RuPt [P4/mmm] by PBEsol → DOS within ~0.4 eV of EF 1.306 states/eV per atom
Ti3Pt2Si3 [Cmcm], Ta substituting for Ti (15-fold site), 1 in 18 by r²SCAN-L → DOS within ~0.4 eV of EF 0.570 states/eV per atom
Cu₄Sn₃Bi [Pmm2, No. 25] by PBEsol → DOS within ~0.4 eV of EF 0.369 states/eV per atom
TiAgAl₂ [P4/mmm, No. 123], neutral antisite Ti on the Ag sublattice, supercell size: 32 atoms by HSEsol → DOS within ~0.4 eV of EF 0.410 states/eV per atom
La₃YIn₄ [P4/mmm, No. 123] by r²SCAN+SOC → DOS within ~0.4 eV of EF 0.614 states/eV per atom
CaMg₅Ga₂ [Immm, No. 71], Si atom occupying a Ga lattice site, site fraction 1/6 by r2SCAN → DOS within ~0.4 eV of EF 0.339 states/eV per atom
Pd7Cu [Fm-3m], Co substituting for Cu, 1 in 4 by optB86b-vdW (remark: doubtful) → DOS within ~0.4 eV of EF 1.394 states/eV per atom, total magnetization of the cell 6.287 μB
ZrTiCSe [P-6m2, No. 187], neutral Se vacancy (next to 6 Zr), supercell size: 32 atoms by HSE06 → DOS within ~0.4 eV of EF 0.264 states/eV per atom
CoAl₆Si₂ [P31m, No. 157] by HSE06 → DOS within ~0.4 eV of EF 0.194 states/eV per atom
SrScPt₂In [I-4m2, No. 119] by HSE06 → DOS within ~0.4 eV of EF 0.485 states/eV per atom
Ca₆NiAs₂ [P-62m, No. 189], neutral Ca vacancy (11-fold site), supercell size: 27 atoms by r2SCAN (remark: doubtful) → DOS within ~0.4 eV of EF 0.315 states/eV per atom, spin polarization P close to the Fermi level -2.32 %, total magnetization of the cell 1.99 μB
Ti₂IrNiCu₂Al₂ [P-4m2, No. 115], Cd atom occupying a Cu lattice site (site 1 of 2), site fraction 1/8 by rev-vdW-DF2 → DOS within ~0.4 eV of EF 0.550 states/eV per atom
ordered Hf₀.₆Zr₀.₄N [Cm, No. 8], neutral Zr vacancy (site 1 of 2), supercell size: 30 atoms by HSE12 → DOS within ~0.4 eV of EF 0.224 states/eV per atom
Sc₂Se [P-3m1, No. 164], P atom occupying a Se lattice site, site fraction 1/9 by PBEsol → DOS within ~0.4 eV of EF 1.108 states/eV per atom
ZrWMo₂S₈ [P3m1, No. 156], neutral S vacancy (site 4 of 8), supercell size: 36 atoms by optB88-vdW → DOS within ~0.4 eV of EF 0.239 states/eV per atom
TiTaC [R3m, No. 160] by vdW-DF3-opt1 → DOS within ~0.4 eV of EF 0.675 states/eV per atom
Ca₂Pd₃Al₄Ge [P-4m2, No. 115], Sr atom occupying a Ca lattice site, site fraction 1/8 by HISS → DOS within ~0.4 eV of EF 0.345 states/eV per atom
Ti5Se8 [C2/m], neutral Ti vacancy (site 2 of 3), 26-atom cell by HSE12s → DOS within ~0.4 eV of EF 0.253 states/eV per atom
NiAs-type SnCu, Ti atom occupying a Sn lattice site, site fraction 1/16 by LDA → DOS within ~0.4 eV of EF 0.441 states/eV per atom, spin polarization P close to the Fermi level 2.01 %, total magnetization of the cell 0.315 μB, maximum local spin moment 0.195 μB
BaNi₄Ga₆ [P-6m2, No. 187], neutral Ga vacancy (11-fold site), supercell size: 33 atoms by PBEsol → DOS within ~0.4 eV of EF 0.486 states/eV per atom
In₂BiSbO₄ [P2/m, No. 10] by SCAN (remark: doubtful) → DOS within ~0.4 eV of EF 0.166 states/eV per atom
ordered Cs₀.₅Rb₀.₅CdSb₀.₅As₀.₅ [P1, No. 1] by vdW-DF2 → DOS within ~0.4 eV of EF 0.112 states/eV per atom
RbEuS₂ [R-3m, No. 166], Cl atom occupying a S lattice site, site fraction 1/14 by PBEsol → DOS within ~0.4 eV of EF 1.478 states/eV per atom, spin polarization P close to the Fermi level 99.06 %, total magnetization of the cell 43 μB, maximum local spin moment 6.393 μB
Hf2V2C3N [Pmmm], neutral H interstitial, 32-atom cell by MS1 → DOS within ~0.4 eV of EF 0.456 states/eV per atom
Sr2IrPtGa4 [Pm] by LDA → DOS within ~0.4 eV of EF 0.471 states/eV per atom
Co₃Pt₂NiSi₃ [P3m1, No. 156], Bi atom occupying a Si lattice site (next to 7 Co and 1 Pt), site fraction 1/12 by HSE06 → DOS within ~0.4 eV of EF 0.275 states/eV per atom
MgPt₅Ag₂ [C2/m, No. 12] by BLYP → DOS within ~0.4 eV of EF 0.645 states/eV per atom
Mg₄La₂PtPd [Amm2, No. 38], Ba atom occupying a La lattice site (next to 10 Mg and 3 Pd), site fraction 1/6 by HSE06 → DOS within ~0.4 eV of EF 0.469 states/eV per atom
CoCuAl4 [P3m1], neutral Al vacancy (next to 12 Al), 24-atom cell by r2SCAN → DOS within ~0.4 eV of EF 0.419 states/eV per atom, spin polarization P close to the Fermi level -24.02 %, maximum local spin moment 1.113 μB
Hf3TaC2N2 [Cmmm], neutral Hf vacancy (next to 2 C and 4 N), 32-atom cell by vdW-DF3-opt1 → DOS within ~0.4 eV of EF 0.233 states/eV per atom
Y4SiSe3 [I4/mmm], neutral Se vacancy (site 2 of 2), 32-atom cell by OFR2 → DOS within ~0.4 eV of EF 0.379 states/eV per atom
Nb₁₄WRh [Cmmm, No. 65], neutral He interstitial, supercell size: 32 atoms by r²SCAN+SOC → DOS within ~0.4 eV of EF 0.928 states/eV per atom